DFT results

With r2SCAN, we obtain for the 180° domain wall on (010) in polar orthorhombic (Pca21) HfO2 (with the tetragonal pattern kept and the polar layers in register, strained across the polar axis by 0% along a and +1.5% along b) (remark: not checked against measurements) a domain wall energy of 348.4 mJ/m², an E_b for whole-wall migration by one step, oxygen staying within its cation tetrahedron of 86.8 mJ/m² and a ΔP across the wall (O staying in its cation tetrahedron) of 99.7 μC cm⁻².
Calculations on the 60 In atoms in amorphous oxide of In and Zn in the atomic ratio 5:1 (defect-free, melt-quenched sample 3) with r2SCAN (remark: not checked against measurements; a learned potential made the glass) yield an initial-state In 1s core-electron binding energy (CEBE) relative to the mean of all In atoms, averaged across the 28 with bonds to 5 O of 0.09 eV and an initial-state In 1s core-electron binding energy (CEBE) relative to the mean of all In atoms, averaged across the 30 with bonds to 6 O of -0.09 eV.
With RPBE//rev-vdW-DF2, we obtain for NbF5 adsorbed on Si-terminated NbSi2(10-12) precovered with 16.9 Nb per nm² (1.53 nm² cell) (remark: the same calculation in rev-vdW-DF2 missed its lab check on clean surfaces; the surface itself rearranges; an adsorbed state may be short-lived; it may split as it lands; the layer has a lower arrangement that the search missed; the layer is metastable) an adsorption energy, with more negative values meaning stronger binding of -3.73 eV.
With PBEsol on HSE06 geometries, we obtain for Rh on Zr's site in monoclinic ZrO2 in P21/c (charge 0, spin 1/2, about C1 symmetry) a total net spin on oxygen atoms of 0.40 electrons, a total net spin on rhodium atoms of 0.59 electrons and a total net spin on zirconium atoms of 0.01 electrons.
Calculations on B substituting for Al next to Si substituting for Al in wurtzite aluminum nitride in P63mc, hexagonal (charge -1, C1 symmetry, local vibrational mode: the 2nd highest of 4, mainly a stretch of N-B, in a phonon gap) with HSE06 at r²SCAN's lattice (remark: its lab check passed, but had no case like this) yield a vibrational frequency in the harmonic approximation of 608 1/cm.
Calculations on a C atom (in C10H10O3Sc; bonded to H and 2 C; C-C 1.35 to 1.47 Å) of the adsorbed product of the step O-Sc(C5H5)2* + O3 → O-Sc(C5H5)(C5H5O3)* (earlier: ScCp3 binds at O-H and loses Cp as CpH) on low-cristobalite SiO2 (101) facet terminated by single silanols at 4.9/nm² (at a coverage of 0.61/nm²) with r²SCAN ΔSCF on r²SCAN+rVV10 geometries (remark: its lab check passed, but had no case like this; the product may have lower forms) yield an E_B(C 1s) (adsorbate-free surface E_vac = 0, calibrated to one experimental line) of 289.89 eV.
With r²SCAN+rVV10 with PBEsol's Born charges and ε∞, we obtain for perovskite SrZrO3 with 1 Sr replaced by Mg in a supercell of 8 formula units (at zero stress, Pm phase, pseudocubic a ≤ b ≤ c, monodomain, 0 K, strain held fixed) (remark: not checked against measurements; the cell is polar, so this may be a frozen ferroelectric's response) a b-axis relative permittivity between −1 and +1 MV/cm of 31.0, an induced polarisation along the b axis at 1 MV/cm of 2.65 μC cm⁻² and an energy storage density at 1 MV/cm along b of 1.30 J/cm³.
Calculations on Si at the Σ9 (114)[1-10] symmetric tilt grain boundary in fcc Cu (one solute atom per 1.08 nm²) with RPBE (remark: only its sign in r2SCAN was checked against measurements) yield a solute-induced change in the work of separation per solute atom in the Rice-Wang model, lowest-energy site on either fracture surface (negative = embrittling) of -0.10 eV.
Calculations on an O atom (bonded to 1 In, 1 Ga and 2 Zn at 1.83 to 2.15 Å) in amorphous 1:3:2 indium-gallium-zinc oxide (defect-free, melt-quenched sample 6) with HSE06 on r²SCAN geometries (remark: such values missed their lab check; a learned potential made the glass) yield a ¹⁷O quadrupolar coupling constant C_Q of -2.76 MHz.
With RPBE//rev-vdW-DF2, we obtain for the reaction Al(acac)Cl* → AlCl* + acac* on Al-terminated NiAl(100) (acac: acetylacetonate) (remark: the saddle has no imaginary mode on a rigid slab) an intrinsic activation energy of the surface step, from the adsorbed reactant of 0.77 eV.
Calculations on wurtzite AlN with Ca on 16.7% of the cation sites and Si on 16.7% of the cation sites ((0001) film at +3% biaxial strain, one quasi-random Al32Ca8Si8N48 cell, lowest unconstrained path found for polarization reversal in 48 formula units) with HSE06 on r²SCAN+rVV10 geometries yield a calculated VBM–CBM gap (at the transition state) of 3.50 eV.
With RPBE//r²SCAN+rVV10, we obtain for the ligand transfer F* + SiCl(CH3)3 → Cl* + SiF(CH3)3, which hands Cl to a top Ga atom (originally bonded to 5 F) on GaF3(01-12) (5-fold-coordinated site) (cell area 2.01 nm²) (remark: not checked against measurements; the ligand ends on another atom) a ΔE (most strongly bound state found → separated products) of 0.40 eV.
Calculations on interstitial H in amorphous InGaZnO4 (cooled at 3 K/ps) (168-atom sample no. 2) with r²SCAN + transition-state theory (remark: a learned potential made the glass; the activation energy is too high, to judge by measurements) yield a log10 diffusion coefficient (cm²/s) of the defect with charge +1 at T = 100 °C of -17.6.
With rev-vdW-DF2, we obtain for atomic Cl adsorbed on Si-terminated TaSi2(10-12) precovered with 15.7 Si per nm² (1.53 nm² cell) (remark: the surface itself rearranges; the layer rearranges into a lower form than its reference; an adsorbed state may be short-lived; the layer has a lower arrangement that the search missed; the layer is metastable) a d_min(Cl–Si), adsorbate Cl to surface Si of 2.10 Å.
With HSE06 on r²SCAN geometries, we obtain for hexagonal AlN (P63mc) with C substituting for 6.25% of the Al atoms (3.0×10²¹ cm⁻³) (neutral dopants in periodic images, cell of undoped host at r2SCAN, C_s, no SOC) (remark: not checked against measurements) a calculated mean position of the lowest impurity band in the majority spin channel within the gap above E_VBM of 0.50 eV, a calculated lowest majority-spin in-gap impurity band, lower edge relative to the valence band maximum of 0.21 eV, a calculated E_top − E_VBM of the lowest majority-spin in-gap impurity band of 0.66 eV, a filling fraction of the lowest in-gap impurity band in the majority spin channel of 100 %, a share on C of the lowest majority-spin impurity band in the gap of 2 % and a fraction on the neighbours of C of the lowest majority-spin impurity band in the gap of 64 %.
Calculations on Be substituting for Si next to a F interstitial defect in 4H-silicon carbide (4H polytype, charge 0, spin 1/2, on the hexagonal site of Si, about Cs symmetry, nucleus: C with 3 Si at 1.84 to 1.85 Å, with the most spin) with HSE06 yield a ¹³C Fermi contact term a of 74.2 MHz, a dipolar ¹³C hyperfine coupling constant T (A∥ = a_iso + 2T) of 61.3 MHz, a Voronoi spin population of the atom of 0.657 electrons, a s-orbital spin population in the atom's PAW sphere of 0.022 electrons and a local p-channel spin population (PAW-sphere projection) of 0.345 electrons.